First-principles data

With r²SCAN+rVV10, we obtain for Mn$_2$Zr$_3$Se$_8$ [C2/m, #12] an energy above the ground-state hull of 51 meV per atom, a cohesive energy of 4.90 eV atom⁻¹ and a calculated density of 5.34 g/cm³.
With r²SCAN, we obtain for Li2NpGeSe4 [P2/m] a m$_e$* of 7.20 m₀.
With r²SCAN, we obtain for wadeite-type Tl$_2$TiSi$_3$O$_9$ a closest Si–O contact distance of 1.60 angstrom, a closest Ti–O contact distance of 1.96 angstrom and a closest Tl–O contact distance of 2.88 angstrom.
Calculations on Sc$_3$Pd$_4$Zn$_4$ [Immm, #71] with r²SCAN yield a plasma energy of 3.88 eV, a √⟨v_F²⟩ of 4.39 ×10⁵ m/s, a figure of merit ρ$_{0λ}$ of 15.6 ×10⁻¹⁶ Ω m², a minimum unscreened plasma frequency of 3.65 eV, a largest principal value of ω$_p$ of 4.30 eV and a product of resistivity and electron mean free path along the most favourable axis of 12.0 ×10⁻¹⁶ Ω m².